Compound; Case; Theory; Remark; Result
Co at the Ir(111)/TaN(0001) coincidence interface with N-terminated WC-type TaN; substituting on the most compressed Ir site, one solute atom per 1.02 nm², matched at 16:13 surface cells, rotated by 13.9°, TaN strained by 2.7% and 2.7%; r2SCAN; "not checked against measurements; an idealized interface, with no sites tried inside the TaN"; segregation energy from a substitutional site in bulk Ir (negative if bound) -0.20 eV
Ta-doped Σ9 (114)[1-10] symmetric tilt grain boundary of fcc Ir; substituting on the most open Ir site, one solute atom per 1.25 nm²; r2SCAN; this method missed its lab check; segregation energy from a substitutional site in bulk Ir (negative if bound) -0.55 eV
Cu at the Ir(111)/α-Al2O3(0001) coincidence interface with Al-terminated α-Al2O3; one solute atom per 0.77 nm², matched at 3:1 surface cells, rotated by 30°, Al2O3 strained by -1.1% and -1.1%; PBEsol; "not checked against measurements; an idealized interface, with no sites tried inside the Al2O3; the cell's two interfaces act on each other across the thin layer"; segregation energy from a substitutional site in bulk Ir (negative if bound) (most stable site) -0.37 eV
Cu at the CSL interface of Ir(111) with two graphene layers; substituting on the most open Ir site, one solute atom per 0.83 nm², matched at 13:16 surface cells, rotated by 13.9°, graphene strained by -0.5% and -0.5%; r²SCAN+rVV10; "not checked against measurements; an idealized interface, with no sites tried inside the graphene"; segregation energy from a substitutional site in bulk Ir (negative if bound) -0.37 eV
Ti at the coincidence interface of Ir(111) with Ti(0001); substituting on the most compressed Ir site, one solute atom per 1.02 nm², matched at 16:13 surface cells, rotated by 13.9°, Ti strained by 2.7% and 2.7%; r2SCAN; "not checked against measurements; an idealized interface, with no sites tried inside the Ti; the interface's composition is only metastable"; segregation energy from a substitutional site in bulk Ir (negative if bound) 0.27 eV
Mg at the Ir(111)/TiN(111) coincidence interface with Ti-terminated TiN; one solute atom per 1.02 nm², matched at 16:13 surface cells, rotated by 13.9°, TiN strained by 0.8% and 0.8%; PBEsol; "not checked against measurements; an idealized interface, with no sites tried inside the TiN"; segregation energy from a substitutional site in bulk Ir (negative if bound) (most stable site) -0.14 eV